| compound | space group | case | method | result |
|---|---|---|---|---|
| Zn3SSeTe | Imm2 | - | DFT-r2SCAN | electron effective mass 0.14 m_e |
| FePtSb2Ti2(1 1 0) surface | #122 | t_film = 6.4 Å | HISS | calculated band gap 0.8 eV |